Calculated properties

We ran r2SCAN+rVV10 on a surface Co atom (bonded to 7 Si, and to Si of the adsorbate; 0.4 Å below the adsorbate-free surface's top heavy atom) beside reacted SiHMe3 (split into C3H9Si (on Co) and H (on Co and Si)) on Si-terminated bare CoSi2(111) surface (outermost trilayer Si-Co-Si) (coverage 0.91 per nm²) (remark: other products may be lower) and found that its shortest Co–Si bond length is 2.22 angstrom, its longest Co–Si bond is 2.46 angstrom and its distance from surface Co to the bonded Si atom of the adsorbate is 2.47 angstrom.